Calculations on the reaction Ga-O + CH3OH → Ga-OCH3 + H-O of one molecule with one Ga-O bond in InGaZnO₄ in the amorphous state (at one 1.86 Å bond picked as typical, with the attacked Ga bonded to 5 O, and the leaving O to 2 Ga, 1 In and 1 Zn at angles of 91°, 100° and 158° to the bond, in the product) with r2SCAN+rVV10 (remark: a learned potential made the glass; other bonds change too; the attacked bond doesn't fully break) yield an interatomic distance from the attacked Ga center to the leaving-group O of 2.11 Å, a Ga···O separation of the attacked centre and the guest molecule's O of 1.96 Å, a distance d(O–H) between the molecule's O and the H being transferred of 3.30 Å and an interatomic distance between the departing O and the migrating H of 0.97 Å.